Calculated properties

An O vacancy (charge +1; the missing O was bonded to 1 Ga and 2 Zn; nearest metals Ga at 1.8 Å, Zn at 2.0 Å, Zn at 2.2 Å, Zn at 3.0 Å and Ga at 3.6 Å) in low-density a-InGaZnO₄ model with ρ = 5.24 g·cm⁻³ was studied in HSE06 (remark: not checked against measurements; a learned potential made the glass), where its E(q) − [E(q+1) + E(q−1)]/2 (positive means charge state q is never stable) equals 1.11 eV.

An O vacancy (charge +1; the missing O was bonded to 4 In; nearest metals In at 2.0 Å, In at 2.2 Å, In at 2.3 Å, In at 2.7 Å and In at 3.4 Å) in In₂O₃ in the amorphous phase was studied in HSE06 (remark: not checked against measurements; a learned potential made the glass; it may ionize in a larger cell), where its E(q) − [E(q+1) + E(q−1)]/2 (positive means charge state q is never stable) equals 0.70 eV.

Within HSE06, an O vacancy (charge +1; the missing O was bonded to 3 In and 1 Zn; nearest metals In at 1.4 Å, In at 2.5 Å, In at 2.6 Å, Zn at 2.6 Å and Zn at 3.6 Å) in non-crystalline In–Ga–Zn oxide with [In]:[Ga]:[Zn] = 2:1:1 (remark: not checked against measurements; a learned potential made the glass; it may ionize in a larger cell) is found to have an E(q) − [E(q+1) + E(q−1)]/2 (positive means charge state q is never stable) of 1.02 eV.

An O vacancy (charge +1; the missing O was bonded to 1 Ga and 2 Zn; nearest metals Ga at 1.8 Å, Zn at 2.0 Å, Zn at 2.4 Å, Zn at 3.5 Å and Zn at 3.7 Å) in non-crystalline In–Ga–Zn oxide with [In]:[Ga]:[Zn] = 1:1:2 was studied in HSE06 (remark: not checked against measurements; a learned potential made the glass), where its E(q) − [E(q+1) + E(q−1)]/2 (positive means charge state q is never stable) equals 0.69 eV.

Within HSE06, an O vacancy (charge +1; the missing O was bonded to 3 Ga; nearest metals Ga at 1.7 Å, Ga at 1.7 Å, Zn at 3.1 Å, Ga at 3.3 Å and Zn at 3.3 Å) in non-crystalline In–Ga–Zn oxide with [In]:[Ga]:[Zn] = 1:3:2 (remark: not checked against measurements; a learned potential made the glass) is found to have an E(q) − [E(q+1) + E(q−1)]/2 (positive means charge state q is never stable) of 1.30 eV.

An O vacancy holding one H (charge 0; as H on metal; the missing O was bonded to 4 Ga; nearest metals Ga at 1.6 Å, Ga at 2.0 Å, Ga at 2.2 Å, Ga at 2.2 Å and Ga at 3.3 Å) in Ga₂O₃ in the amorphous phase was studied in HSE06 (remark: not checked against measurements; a learned potential made the glass; it may ionize in a larger cell), where its E(q) − [E(q+1) + E(q−1)]/2 (positive means charge state q is never stable) equals 0.65 eV.

An O vacancy (charge +1; the missing O was bonded to 3 Ga; nearest metals Ga at 1.7 Å, Ga at 1.7 Å, Ga at 1.9 Å, Ga at 3.2 Å and Zn at 3.3 Å) in a-Ga-Zn-O (cation ratio Ga:Zn = 5:1) was studied in HSE06 (remark: not checked against measurements; a learned potential made the glass), where its E(q) − [E(q+1) + E(q−1)]/2 (positive means charge state q is never stable) equals 0.85 eV.

Within HSE06, an O vacancy holding one H (charge 0; as H on metal; the missing O was bonded to 1 In and 2 Ga; nearest metals Ga at 1.9 Å, Ga at 1.9 Å, Zn at 3.0 Å, Ga at 3.1 Å and Ga at 3.2 Å) in amorphous In-Ga-Zn oxide (In:Ga:Zn = 1:2:1) (remark: not checked against measurements; a learned potential made the glass) is found to have an E(q) − [E(q+1) + E(q−1)]/2 (positive means charge state q is never stable) of 0.96 eV.

Within HSE06, an O vacancy holding one H (charge 0; as H on metal; the missing O was bonded to 3 Ga; nearest metals Ga at 1.7 Å, Ga at 1.9 Å, Ga at 2.2 Å, In at 3.1 Å and Ga at 3.4 Å) in amorphous In-Ga oxide (In:Ga = 1:5) (remark: not checked against measurements; a learned potential made the glass) is found to have an E(q) − [E(q+1) + E(q−1)]/2 (positive means charge state q is never stable) of 0.88 eV.

Within HSE06, an O vacancy (charge +1; the missing O was bonded to 1 In and 2 Ga; nearest metals Ga at 1.8 Å, Ga at 1.9 Å, In at 2.2 Å, Ga at 3.0 Å and Ga at 3.2 Å) in non-crystalline In–Ga–Zn oxide with [In]:[Ga]:[Zn] = 1:4:1 (remark: not checked against measurements; a learned potential made the glass) is found to have an E(q) − [E(q+1) + E(q−1)]/2 (positive means charge state q is never stable) of 0.93 eV.

An O vacancy holding one H (charge 0; as H on metal; the missing O was bonded to 2 In, 1 Ga and 1 Zn; nearest metals In at 2.0 Å, In at 2.0 Å, In at 2.6 Å, In at 3.3 Å and Ga at 3.5 Å) in non-crystalline In–Ga–Zn oxide with [In]:[Ga]:[Zn] = 5:1:3 was studied in HSE06 (remark: not checked against measurements; a learned potential made the glass; the structure isn't a minimum in HSE06; it may ionize in a larger cell), where its E(q) − [E(q+1) + E(q−1)]/2 (positive means charge state q is never stable) equals 1.26 eV.

Within HSE06, an O vacancy (charge +1; the missing O was bonded to 3 In; nearest metals In at 2.0 Å, In at 2.0 Å, In at 2.4 Å, Ga at 3.2 Å and In at 3.5 Å) in a-In-Ga-O (cation ratio In:Ga = 1:1) (remark: not checked against measurements; a learned potential made the glass) is found to have an E(q) − [E(q+1) + E(q−1)]/2 (positive means charge state q is never stable) of 0.70 eV.